First-principles data

1. Sc4RuRh2Sn (R-3m, rhombohedral), neutral tin on the scandium site (Sn_Sc) (14-fold site), simulation box of 32 atoms: r²SCAN mean outward shift of the defect site's first shell of neighbours -0.003 Å, largest shift of a host atom 0.138 Å